Calculated properties

Within MACE-MPA-0 (machine-learned potential), VMnFeMg (F-43m) is found to have a shear modulus (VRH average) of 49.54 GPa, an E_VRH of 130.0 GPa, an elastic stiffness constant C11 of 171.3 GPa, an elastic stiffness constant C12 of 87.58 GPa, an elastic stiffness constant C44 of 55.45 GPa and a Poisson's ratio (Voigt–Reuss–Hill average) of 0.312.
Within DFT-PBEsol, BaPtP6 (C2/m) is found to have a shear modulus (VRH average) of 28.06 GPa, an E_VRH of 71.14 GPa, a Poisson's ratio (Voigt–Reuss–Hill average) of 0.268, an aggregate compressional wave velocity VP of 4.238 km s⁻¹, a transverse elastic wave velocity in the polycrystal of 2.387 km s⁻¹ and a Debye temperature from elastic constants of 282.8 K.
Ba2MgSO6 (Fm-3m) was studied in DFT-PBEsol, where its shear modulus (VRH average) equals 76.75 GPa, its E_VRH equals 194.2 GPa, its elastic stiffness constant C11 equals 194.2 GPa, its elastic stiffness constant C12 equals 109.5 GPa and its elastic stiffness constant C44 equals 114.2 GPa.
Within MACE-MPA-0 (machine-learned potential), Lu3IrO6 (R-3) is found to have a shear modulus (VRH average) of 55.44 GPa, an E_VRH of 148.6 GPa, an elastic stiffness constant C11 of 242.5 GPa, an elastic stiffness constant C12 of 116.9 GPa, an elastic stiffness constant C13 of 120.4 GPa and an elastic stiffness constant C33 of 197.9 GPa.
Within PET-OMat-S (machine-learned potential), Hg5ZnS2Te4 (Cm) is found to have a shear modulus (VRH average) of 14.53 GPa, an E_VRH of 38.78 GPa, a Poisson's ratio (Voigt–Reuss–Hill average) of 0.334, an aggregate compressional wave velocity VP of 2.867 km s⁻¹, a transverse elastic wave velocity in the polycrystal of 1.432 km s⁻¹ and a Debye temperature from elastic constants of 150.5 K.
Within PET-OMAD-S (machine-learned potential), CaTiIrAl (P-42m) is found to have a shear modulus (VRH average) of 41.15 GPa, an E_VRH of 110.5 GPa, a highest zone-center phonon frequency of the computed cell of 367.8 cm^-1, an energy relative to the F-43m ordering of 47.86 meV per atom, a Poisson's ratio (Voigt–Reuss–Hill average) of 0.342 and an aggregate compressional wave velocity VP of 4.730 km s⁻¹.
CaZnGe2O6 (R-3) was studied in DFT-r2SCAN, where its shear modulus (VRH average) equals 62.01 GPa, its E_VRH equals 159.2 GPa, its elastic stiffness constant C11 equals 304.8 GPa, its elastic stiffness constant C12 equals 108.7 GPa and its elastic stiffness constant C13 equals 38.87 GPa.
Within PET-MAD-S 1.6 (machine-learned potential), Ti2PSn (P63/mmc) is found to have a shear modulus (VRH average) of 56.79 GPa, an E_VRH of 145.0 GPa, an elastic stiffness constant C11 of 153.5 GPa, an elastic stiffness constant C12 of 67.92 GPa, an elastic stiffness constant C13 of 95.29 GPa and an elastic stiffness constant C33 of 152.6 GPa.
BeHgPbSe4 (Aem2) was studied in MACE-MPA-0 (machine-learned potential), where its shear modulus (VRH average) equals 8.81 GPa, its E_VRH equals 23.10 GPa, its highest zone-center phonon frequency of the computed cell equals 514.4 cm^-1, its energy relative to the I-4 ordering equals 26.66 meV per atom, its Poisson's ratio (Voigt–Reuss–Hill average) equals 0.311 and its aggregate compressional wave velocity VP equals 2.287 km s⁻¹.
Within PET-OMat-S (machine-learned potential), BeCu4S5 (R3m) is found to have a shear modulus (VRH average) of 20.16 GPa, an E_VRH of 56.01 GPa, an elastic stiffness constant C11 of 110.0 GPa, an elastic stiffness constant C12 of 64.06 GPa, an elastic stiffness constant C13 of 69.99 GPa and an elastic stiffness constant C33 of 134.5 GPa.
ZrNbPd12Sb2 (I4/mmm) was studied in PET-OMat-S (machine-learned potential), where its shear modulus (VRH average) equals 49.75 GPa, its E_VRH equals 134.5 GPa, its elastic stiffness constant C11 equals 191.7 GPa, its elastic stiffness constant C12 equals 129.6 GPa, its elastic stiffness constant C13 equals 127.1 GPa and its elastic stiffness constant C33 equals 212.4 GPa.
Within MACE-MPA-0 (machine-learned potential), NbW4Mo5 (P4/mmm) is found to have a shear modulus (VRH average) of 128.9 GPa, an E_VRH of 341.6 GPa, an elastic stiffness constant C11 of 559.5 GPa, an elastic stiffness constant C12 of 206.4 GPa, an elastic stiffness constant C13 of 210.5 GPa and an elastic stiffness constant C33 of 561.0 GPa.